Simulation summary

| compound | symmetry | method | result |
|---|---|---|---|
| C23H32N4 | P1 | r2SCAN+rVV10 | hole mass (at 18° from [1−10]) 5.6 m_e; hole mass (at 15° from [110]) 15 m_e |
| Rb3YF7 | Cm | r²SCAN | hole mass (along b) 6.8 m_e |
| LuAP | Cmcm | r²SCAN | hole mass (along c) 0.90 m_e; hole mass (along b) 1.5 m_e; hole mass (along a) 1.6 m_e |
| Eu6NpO12 | R-3 | r²SCAN | hole mass (in the ab plane) 6.6 m_e; hole mass (along c) 9.5 m_e |
| Na2(SH)I | P2_1/m | r²SCAN | hole mass (along b) 1.1 m_e; hole mass (at 3° from c) 1.2 m_e; hole mass (at 3° from the normal to the bc plane) 3.3 m_e |
| AgNiF4 | P21/c | r2SCAN+U | hole mass (along b) 2.3 m_e; hole mass (at 20° from the normal to the bc plane) 2.5 m_e; hole mass (at 20° from c) 2.6 m_e |
| Hg2RhF8 | P-1 | r²SCAN | hole mass (at 21° from [110]) 26 m_e |
| Y2MgS4 | Cmc2_1 | r²SCAN | hole mass (along c) 0.44 m_e; hole mass (along b) 1.3 m_e; hole mass (along a) 2.4 m_e |
| Sr5CaAl2O8F2 | Fmm2 | r²SCAN | hole mass (along b) 1.5 m_e; hole mass (along a) 2.1 m_e; hole mass (along c) 3.4 m_e |
| zinc metavanadate | C2/c | r²SCAN | hole mass (along b) 1.5 m_e; hole mass (at 2° from a) 1.9 m_e; hole mass (at 2° from the normal to the ab plane) 3.7 m_e |
| GdCrPoO6 | P-31c | r²SCAN | hole mass (in the ab plane) 2.4 m_e; hole mass (along c) 7.8 m_e |
| RbHSO4 | Pc | r²SCAN | hole mass (along b) 11 m_e |
| Rb2AuTaS4 | Fddd | r2SCAN+rVV10 | hole mass (along c) 0.93 m_e; hole mass (along a) 1.0 m_e; hole mass (along b) 3.4 m_e |
| Tl2ZrSe3 | P2_1/m | r2SCAN+rVV10 | hole mass (at 24° from a) 0.15 m_e; hole mass (along b) 0.68 m_e; hole mass (at 9° from [101]) 0.97 m_e |
| Mg2ScNbO6 | R3 | r²SCAN | hole mass (in the ab plane) 2.6 m_e; hole mass (along c) 2.9 m_e |
| CmHCl2 | R3m | r2SCAN+rVV10 | hole mass (in the ab plane) 1.9 m_e; hole mass (along c) 2.0 m_e |
| C4N4S3 | Pbcn | r2SCAN+rVV10 | hole mass (along c) 2.7 m_e; hole mass (along a) 3.6 m_e |
| K3Ba2TcO6 | C2/m | r²SCAN | hole mass (along a) 2.7 m_e; hole mass (along b) 7.1 m_e |
| BaSr3Mn4O12 | P-6m2 | r2SCAN+U | hole mass (in the ab plane) 1.7 m_e; hole mass (along c) 3.2 m_e |
| BaCo3O6 | C2/m | r2SCAN+U | hole mass (along b) 3.2 m_e; hole mass (at 17° from c) 4.0 m_e; hole mass (at 17° from the normal to the bc plane) 14 m_e |
| C8H20Cu3N2O14P4 | P-1 | r2SCAN+rVV10 | hole mass (at 2° from the normal to the ab plane) 4.6 m_e; hole mass (along b) 10 m_e |
| Ba3Lu4O9 | R3 | r²SCAN | hole mass (in the ab plane) 5.3 m_e; hole mass (along c) 1.6 m_e |
| LaCuSe2 | P2_1/c | r2SCAN+rVV10 | hole mass (along b) 0.22 m_e; hole mass (normal to the bc plane) 2.0 m_e; hole mass (along c) 5.2 m_e |
| NaLi2AsS4 | I-42m | r²SCAN | hole mass (in the ab plane) 3.5 m_e; hole mass (along c) 2.0 m_e |
| Gd2Zr2O7 | P21/c | r²SCAN | hole mass (at 7° from the normal to the bc plane) 4.9 m_e; hole mass (along b) 20 m_e; hole mass (at 7° from c) 30 m_e |
| GaOF | Fddd | r²SCAN | hole mass (along b) 0.76 m_e; hole mass (along a) 0.77 m_e; hole mass (along c) 5.7 m_e |
| Ba5SiO4Br6 | C2/c | r2SCAN+rVV10 | hole mass (at 10° from the normal to the ab plane) 3.2 m_e; hole mass (along b) 5.6 m_e; hole mass (at 10° from a) 8.9 m_e |
| Sr2SeS | R3m | r2SCAN+rVV10 | hole mass (in the ab plane) 1.2 m_e; hole mass (along c) 1.6 m_e |
| Ba(BrO3)2·H2O | C2/c | r²SCAN | hole mass (along a) 2.3 m_e; hole mass (along b) 8.3 m_e |
| LiThBr5 | C2/c | r2SCAN+rVV10 | hole mass (at 12° from c) 5.4 m_e; hole mass (at 12° from the normal to the bc plane) 5.7 m_e; hole mass (along b) 8.1 m_e |
| Cs2Mo3O10 | C2/c | r²SCAN | hole mass (at 2° from the normal to the ab plane) 4.5 m_e |
| MgHfCl6 | P-31c | r2SCAN+rVV10 | hole mass (in the ab plane) 5.0 m_e; hole mass (along c) 1.0 m_e |